## aqueous conversion of [MoO2(C3H4O3)(OH)(H2O)]⁻ (octahedral, singlet, ligand bound by 1 alcohol O and 1 carboxyl O) to [MoO2(C3H4O3)(OH)]⁻ (trigonal bipyramidal, singlet, ligand bound by 1 alcohol O and 1 carboxyl O), balanced by liquid water; ligand, in any protonation state: L-lactate
ωB97M-V/SMD//B3LYP-D4 with 12 explicit outer waters and a learned potential's vibrations results
remark: not checked against measurements; unsure by about 10 kJ/mol
standard Gibbs energy change at 25 °C: 12.0 kJ/mol

## cyclo[C(CH)CCCCHCH]* + O* → cyclo[C(C)CCCCHCH]* + OH* on Ru(10$\bar{1}$5)
harmonic transition-state theory on rev-vdW-DF2 results
remark: this method missed its lab check on barriers
log10 of the forward rate constant in s⁻¹ (200 °C, per site at unit coverages): -2.8
log10 of the forward rate constant in s⁻¹ (300 °C, per site at unit coverages): 0.0
log10 of the forward rate constant in s⁻¹ (400 °C, per site at unit coverages): 2.0
log10 of the backward rate constant in s⁻¹ (300 °C, per site at unit coverages): 3.0

## electron-induced loss of a singly charged chlorine cation from gas-phase WCl$_{2}$Br$_{2}$ leaving neutral WClBr$_{2}$ and 2 free electrons
r2SCAN-D4//ωB97X-D3(BJ) results
remark: not checked against measurements
thermochemical threshold energy at 0 K: 17.09 eV

## substitutional N at the O site in amorphous InGaZnO$_{4}$ quenched at 270 K/ps, on a host O site, original nearest neighbours Ga (1.83 Å), Ga (1.99 Å), In (2.21 Å) and In (2.45 Å)
DD-PBE0 results
remark: a learned potential made the glass; not checked against measurements, and a related check on crystals missed; a single hole may be bound too weakly; one site in one model; may include the glass's own relaxation
transition level below conduction band (+1/0): 1.46 eV
transition level below conduction band (0/-1): 1.51 eV
transition level above valence band (+1/0): 1.84 eV
transition level above valence band (0/-1): 1.79 eV

## pristine NiSi(010) in the Pnma setting with b as the smallest lattice parameter, C atom (in CH3; bonded to 3 H, and to Si of the surface; 1.5 Å above the adsorbate-free surface's top heavy atom) of reacted GaMe3 (split into CH3Ga (on Ni and Si) and 2 × CH3 (on Si)), coverage 0.89 × 10¹⁴ cm⁻²
RPBE ΔSCF on r2SCAN+rVV10 geometries results
remark: not checked against measurements; the thin slab distorts; the surface is metastable, as it has a lower form; other products may be lower
core-level C 1s binding-energy shift (relative to C bonded to 3 H and Ga in gaseous GaMe3, after adding the adsorbate-free surface's work function): -1.28 eV

## Si adatom on Ni-terminated δ-Ni2Si(100), unreconstructed, termination with the lowest surface energy
r2SCAN results
remark: not checked against measurements
Vineyard attempt frequency (across [010]): 5.8 THz
magnitude of the saddle's imaginary frequency (across [010]): 3.0 THz

## a-HfO$_{2}$ with a surface OH coverage of 6.7 per nm², reaction C3H9Si* + H2O → C3H10OSi + H* at a full inhibitor layer of (dimethylamino)trimethylsilane (bound by SiMe3(NMe2) + H* → SiC3H9* + C2H7N; 2.5 per nm²), cell footprint 1.19 nm², gas pressure set to 10 Pa
transition-state theory on HSE06-D3(BJ)//r2SCAN+rVV10 results
remark: r2SCAN+rVV10 missed its lab check on layers' densities and losses; a higher saddle may lie on the way; one patch of a glass that a learned potential made; with estimated vibrations
log10 of the net rate per site in s⁻¹, ignoring competing reactions (150 °C): -10.2
log10 of the net rate per site in s⁻¹, ignoring competing reactions (250 °C): -8.2
log10 of the net rate per site in s⁻¹, ignoring competing reactions (350 °C): -6.8
log10 of the net rate per site in s⁻¹, ignoring competing reactions (450 °C): -5.8

## O$_{2}$* → 2 O* on Cl-precovered Rh(111) (4.0 Cl/nm²), A = 1.01 nm²
harmonic transition-state theory on optB88-vdW//rev-vdW-DF2 results
remark: the same calculation in rev-vdW-DF2 missed its lab check on clean surfaces' barriers; any barrier to entering the layer is left out
log10 of the reaction probability per collision from the gas (300 °C, if the layer doesn't block it): 0.0

## two-atom system of uncharged Cs and Hf in free space, energetically lowest electronic state obtained
scalar-relativistic r2SCAN results
highest occupied orbital energy (0.9 Å apart): -3.22 eV
highest occupied orbital energy (1 Å apart): -3.24 eV
highest occupied orbital energy (1.1 Å apart): -3.22 eV
highest occupied orbital energy (1.2 Å apart): -3.32 eV
highest occupied orbital energy (1.3 Å apart): -3.46 eV
highest occupied orbital energy (1.4 Å apart): -3.66 eV

## silicon (space group Fd-3m) with a substitutional boron concentration of 1.5×10²¹ atoms/cm³ (3.12 at.%), neutral dopants in a periodic supercell, lattice constants fixed at the undoped r2SCAN values, -43m site symmetry
r2SCAN results
remark: not checked against measurements
mean nearest-neighbor distance of B: 2.095 Å
displacement of B from the lattice site: 0.00 Å
mean nearest-neighbor distance of the replaced atom in the undoped host: 2.357 Å

## bare Ir(111) surface, reaction aniline → NHPh* + H* (by N-H scission), supercell area of 1.02 nm²
optB88-vdW//r2SCAN+rVV10 results
remark: r2SCAN+rVV10 missed its lab check on barriers
activation barrier (from the adsorbed state): 1.00 eV
transition-state energy (relative to the separated reactants): -1.13 eV

## H at an interstitial site in amorphous In-Zn oxide (In:Zn = 2:1 at. ratio), Fermi level at the conduction band edge, relative to ½H$_{2}$
HISS results
remark: a learned potential made the glass; the activation energy is too high, to judge by measurements
standard deviation over samples of the lowest formation energy plus long-range migration barrier (charge +1): 0.08 eV